DFT results

Formula, Symmetry, System, Method, Remark, Result
tetragonal Al3Hf, I4/mmm, "unsupported (101) film with a thickness of 0.81 nm, made, D022 structure, 9 atomic layers, both faces Al-terminated and cut 0.90 Å above the next Al layer, 300 K, current along [010]", r2SCAN meta-GGA, not checked against measurements; partly reconstructed from the ideal cut, "Sharvin conductance per unit width 3.52 G₀/nm; G_ballistic/A 0.338 ×10¹⁵ S/m²; ratio of ballistic conductance per cross-sectional area to that of the bulk 0.648; conductivity ratio σ/σ_bulk assuming equal, constant relaxation times 0.557"
cubic AlPt, P213, "unsupported (100) film with a thickness of 3.9 nm, made, 32 atomic layers, both faces Al/Pt-terminated and cut 0.92 Å above the next Al/Pt layer, 300 K, current along the more conductive in-plane <100> axis", PBEsol on rescaled r2SCAN geometries, not checked against measurements, conductance per unit width in the ballistic limit (Fermi energy shifted by -0.2 eV) 15.3 G₀/nm; conductance per unit width in the ballistic limit (Fermi energy shifted by -0.1 eV) 11.1 G₀/nm; conductance per unit width in the ballistic limit (Fermi energy shifted by +0.1 eV) 8.93 G₀/nm; conductance per unit width in the ballistic limit (Fermi energy shifted by +0.2 eV) 9.61 G₀/nm
hexagonal NTa, P-6m2, "unsupported (0001) film with a thickness of 0.72 nm, made, 5 atomic layers, both faces Ta-terminated, with 6.7 H atoms/nm² adsorbed in an ordered layer on the top face, 300 K, current along [11-20]", RPBE on rescaled r2SCAN geometries, not checked against measurements; functionals differ widely on its moments, "Sharvin conductance per unit width 4.63 G₀/nm; G_ballistic/A 0.492 ×10¹⁵ S/m²; ratio of ballistic conductance per cross-sectional area to that of the bulk 11.9; conductivity ratio σ/σ_bulk assuming equal, constant relaxation times 10.1; ballistic conductance normalized to the clean-film value in the same crystallographic direction 0.565"
cubic AlNb3, Pm-3n, "unsupported (100) film with a thickness of 1.24 nm, made, 9 atomic layers, both faces Al/Nb-terminated, 300 K, current along the more conductive in-plane <100> axis", r2SCAN meta-GGA, "not checked against measurements; magnetic here, unlike the bulk, perhaps spuriously; functionals differ widely on its moments", "Sharvin conductance per unit width 7.97 G₀/nm; G_ballistic/A 0.499 ×10¹⁵ S/m²; ratio of ballistic conductance per cross-sectional area to that of the bulk 0.518; conductivity ratio σ/σ_bulk assuming equal, constant relaxation times 0.468; G↑/(G↑ + G↓) in the ballistic limit (↑ = majority spin) 55 %"
PtSi, Pnma, "free-standing 1.79 nm thick (001) film, 24 atomic layers, both faces Si-terminated and cut 0.66 Å above the next Pt layer, 300 K, current along [010]", r2SCAN meta-GGA, not checked against measurements, "Sharvin conductance per unit width 10.2 G₀/nm; G_ballistic/A 0.444 ×10¹⁵ S/m²; ratio of ballistic conductance per cross-sectional area to that of the bulk 1.03; conductivity ratio σ/σ_bulk assuming equal, constant relaxation times 0.916"
Ni, Fm-3m, "free-standing 2.94 nm thick (100) film, 17 atomic layers, 300 K, current along [001]", DFT (PBEsol), not checked against measurements, "Sharvin conductance per unit width 62.7 G₀/nm; G_ballistic/A 1.65 ×10¹⁵ S/m²; ratio of ballistic conductance per cross-sectional area to that of the bulk 0.851; conductivity ratio σ/σ_bulk assuming equal, constant relaxation times 0.805; G↑/(G↑ + G↓) in the ballistic limit (↑ = majority spin) 30 %"
Al2Sc, Fd-3m, "free-standing 0.62 nm thick (110) film, 5 atomic layers, both faces Al-terminated, 300 K, current along [1-10]", r2SCAN meta-GGA, "not checked against measurements; magnetic here, unlike the bulk, perhaps spuriously; functionals differ widely on its moments", conductance per unit width in the ballistic limit (Fermi energy shifted by -0.2 eV) 4.47 G₀/nm; conductance per unit width in the ballistic limit (Fermi energy shifted by -0.1 eV) 4.69 G₀/nm; conductance per unit width in the ballistic limit (Fermi energy shifted by +0.1 eV) 4.03 G₀/nm; conductance per unit width in the ballistic limit (Fermi energy shifted by +0.2 eV) 3.42 G₀/nm
cubic CoSi2, Fm-3m, "unsupported (110) film with a thickness of 1.13 nm, made, 6 atomic layers, with 5 H atoms/nm² adsorbed in an ordered layer on the top face, 300 K, current along [001]", PBEsol on rescaled r2SCAN geometries, not checked against measurements, "Sharvin conductance per unit width 5.71 G₀/nm; G_ballistic/A 0.392 ×10¹⁵ S/m²; ratio of ballistic conductance per cross-sectional area to that of the bulk 0.487; conductivity ratio σ/σ_bulk assuming equal, constant relaxation times 0.201; ballistic conductance normalized to the clean-film value in the same crystallographic direction 1.03"